formula, space group, case, method, r2SCAN T_c for p-type doping of 0.1 holes per atom [K], r2SCAN superconducting transition temperature from anisotropic theory with 0.1 holes per atom [K], electron-phonon coupling strength calculated with r2SCAN at a hole concentration of 0.1 per atom, logarithmic average phonon frequency ω_log at 0.1 holes per atom in r2SCAN [meV]
LiYSe2, #166, "carriers: holes, per-atom: 0.1", r2SCAN, 0.0, 0.0, 0.27, 14.5